reaction 6 MoF5(g) → Mo(s) + 5 MoF6(g) by rev-vdW-DF2 (remark: this method missed its lab check, putting depositions too far uphill) -> reaction energy without zero-point or thermal corrections -3.46 eV, reaction Gibbs energy at 200 °C with all gaseous species at partial pressures of 1 bar -1.23 eV, reaction Gibbs energy at 300 °C with all gaseous species at partial pressures of 1 bar -0.79 eV, reaction Gibbs energy at 400 °C with all gaseous species at partial pressures of 1 bar -0.36 eV